Simulation summary

In2AuCoSb2 (R-3m) | PET-OMat-S (machine-learned potential) | elastic constant C44 20.51 GPa | Hill-averaged Poisson ratio 0.376 | vL (polycrystal) 3.517 km s⁻¹ | shear sound speed (polycrystalline) 1.568 km s⁻¹ | Debye characteristic temperature from elastic data 185.4 K
Pt4Co (#166) | PET-OMat-S (machine-learned potential) | elastic constant C44 45.58 GPa | Hill-averaged Poisson ratio 0.360 | vL (polycrystal) 4.048 km s⁻¹ | shear sound speed (polycrystalline) 1.891 km s⁻¹ | Debye characteristic temperature from elastic data 258.0 K
AgRaSF (#129) | PET-MAD-S 1.6 (machine-learned potential) | elastic constant C44 20.95 GPa | Hill-averaged Poisson ratio 0.337 | vL (polycrystal) 3.255 km s⁻¹ | shear sound speed (polycrystalline) 1.613 km s⁻¹ | Debye characteristic temperature from elastic data 189.3 K
CaY4Rh5 (P4/mmm) | SevenNet-0 (machine-learned potential) | elastic constant C44 28.51 GPa | Hill-averaged Poisson ratio 0.350 | vL (polycrystal) 4.115 km s⁻¹ | shear sound speed (polycrystalline) 1.978 km s⁻¹ | Debye characteristic temperature from elastic data 242.2 K
AlZnBa2 (#160) | PET-MAD-S 1.6 (machine-learned potential) | elastic constant C44 2.19 GPa | Hill-averaged Poisson ratio 0.234 | vL (polycrystal) 2.232 km s⁻¹ | shear sound speed (polycrystalline) 1.315 km s⁻¹ | Debye characteristic temperature from elastic data 124.6 K
AlLiRb2F6 (#164) | SevenNet-l3i5 (machine-learned potential) | elastic constant C44 1.08 GPa | Hill-averaged Poisson ratio 0.350
InRuZrSc (#99) | PET-MAD-S 1.6 (machine-learned potential) | elastic constant C44 41.53 GPa | Hill-averaged Poisson ratio 0.297 | vL (polycrystal) 4.215 km s⁻¹ | shear sound speed (polycrystalline) 2.267 km s⁻¹ | Debye characteristic temperature from elastic data 278.0 K
Ga3Zn6Sr2 (#189) | MACE-MPA-0 (machine-learned potential) | elastic constant C44 18.56 GPa | Hill-averaged Poisson ratio 0.282 | vL (polycrystal) 3.554 km s⁻¹ | shear sound speed (polycrystalline) 1.957 km s⁻¹ | Debye characteristic temperature from elastic data 235.8 K